First-principles data

P* on Rh(111), lowest-energy site at a coverage of 1.8 P/nm²; rev-vdW-DF2; height of P above the clean surface's top atoms 1.62 Å; distance from P to the nearest Rh 2.25 Å; Bader charge of P 0.20 e